| Formula | Space group | Functional | Result |
|---|---|---|---|
| Cu2Br13 | P-1, No. 2 | hybrid DFT (HSE06) | calculated smallest valence-to-conduction band separation at the same k-point 0.50 eV |
| neptunium tetraboride (NpB4) | P4/mbm, No. 127 | DFT (r2SCAN) | B–B nearest-neighbor distance 1.64 Å; NN Np–B separation 2.74 Å |
| YRhSb | P-62m, No. 189 | DFT (r2SCAN) | occupation n_4d per Y atom 2.1; barycentre of the filled part of the Y 4d band referenced to the Fermi energy -2.85 eV; occupation n_4d per Rh atom 8.5; barycentre of the filled part of the Rh 4d band referenced to the Fermi energy -2.64 eV; occupation n_5s per Sb atom 1.5; barycentre of the filled part of the Sb 5s band referenced to the Fermi energy -10.38 eV |
| La2MgRh3Sn4 | P-4m2 | DFT (r2SCAN) | C_abs/V of a small sphere in water (400–700 nm) 22 μm²/μm³; C_abs/V of a small sphere in water (700–1350 nm) 7.9 μm²/μm³ |
| Zr5Ge3B | P63/mcm | DFT (r2SCAN) | principal component of the electric field gradient at the germanium site -7.66 ×10²¹ V/m²; Ge-site field-gradient asymmetry parameter 0.99; size of the Ge NMR quadrupolar coupling C_Q 36.3 MHz; highest pure quadrupole resonance frequency of germanium 5.54 MHz; principal component of the electric field gradient at the boron site 0.58 ×10²¹ V/m²; B-site field-gradient asymmetry parameter 0.00 |
| Ra2CrN3 | P-1 | DFT (r2SCAN) | mean atoms-in-molecules (AIM) charge on Ra 1.47 e; mean atoms-in-molecules (AIM) charge on Cr 1.59 e; mean atoms-in-molecules (AIM) charge on N -1.51 e |
| Sc4Ag2InGa | R-3m | DFT (r2SCAN) | ρλ product along the least favorable axis 19.2 ×10⁻¹⁶ Ω m² |
| MnNpSe4 | P2/m, No. 10 | r2SCAN+rVV10 | local magnetic moment on Mn 3.48 μ_B; local magnetic moment on Np 3.02 μ_B |
| CH4BaN6O4 | P-1, No. 2 | r2SCAN+rVV10 | energy spacing of the two uppermost valence bands 0.06 eV |
| Ru3RhAl4 | P4/mmm, No. 123 | DFT (r2SCAN) | hyperbolic spectral bandwidth Δ(ħω) 0.00 eV; mean imaginary part of the interband dielectric function from 800 to 2500 nm 15 |
| Rb2InPuCl6 | P21/c, No. 14 | r2SCAN+U | occupation n_4p per Rb atom 6.0; barycentre of the filled part of the Rb 4p band referenced to the valence band edge E_v -10.20 eV; occupation n_5s per In atom 1.9; barycentre of the filled part of the In 5s band referenced to the valence band edge E_v -2.22 eV; occupation n_5p per In atom 0.7; occupation n_6d per Pu atom 1.8 |
| HgP2 | P43212, No. 96 | DFT (r2SCAN) | G 33.1 GPa; elastic modulus (E) 84.7 GPa; Poisson ratio (ν) 0.28; mass per unit volume 6.31 g/cm³; bulk modulus of elasticity 64.0 GPa; universal anisotropy 0.26 |
| Nb4GaC2 | Cmcm | DFT (r2SCAN) | ρλ product along the least favorable axis 29.2 ×10⁻¹⁶ Ω m² |
| Sc6PuO12 | R-3, No. 148 | DFT (r2SCAN) | electron effective mass m* 37.00 m_0 |
| Ba2NiTaO6 | Fm-3m | r2SCAN+U | interband ε_2 at 0.5 eV 18; interband ε_2 at 0.75 eV 9.2; interband ε_2 at 1 eV 4.4; interband ε_2 at 1.25 eV 3.1; interband ε_2 at 1.5 eV 1.9; interband ε_2 at 2 eV 0.26 |
| Ti6Au2ON | Fm-3m, No. 225 | DFT (r2SCAN) | local magnetic moment on Ti 0.31 μ_B; local magnetic moment on Au 0.03 μ_B; local magnetic moment on N -0.04 μ_B |
| VCoCuGa | F-43m, No. 216 | hybrid DFT (HSE06) | calculated electronic band gap 0.00 eV |
| Pd14CuTe | Amm2, No. 38 | DFT (r2SCAN) | D(E_F) 1.15 per eV per atom |
| BaCaMg2Ga2 | P-3m1 | DFT (r2SCAN) | K_0 34 GPa |
| CsCuAuBr6 | P1 | r2SCAN+rVV10 | hole effective mass along a direction 6° from [01−1] 3.4 m_0; effective mass of holes at 5° to the bc-plane normal 6.9 m_0; hole effective mass along a direction 21° from [011] 8.6 m_0 |
| CdWF6 | C2/m, No. 12 | r2SCAN+U+rVV10 | W-site μ_spin magnitude (incl. SOC) 0.89 μ_B; net spin moment with SOC 1.96 μB per formula unit |
| Cs2NiAuBr6 | I4/mmm | r2SCAN+U+rVV10 | NN Ni–Br separation 2.40 Å; NN Au–Br separation 2.57 Å; NN Cs–Br separation 3.72 Å |
| K3NpTi2O8 | P-3m1 | r2SCAN+U | average atomic basin volume of potassium from Bader analysis 19.6 Å^3; average atomic basin volume of neptunium from Bader analysis 14.9 Å^3; average atomic basin volume of titanium from Bader analysis 8.5 Å^3; average atomic basin volume of oxygen from Bader analysis 17.8 Å^3 |
| Al2BiSb | I-42d | r2SCAN+rVV10 | enthalpy of formation -0.10 eV atom⁻¹ |